Simulation summary

Within r2SCAN+rVV10, C₈H₉NO₆ (P-1) is found to have a m_e* of 3.20 m0.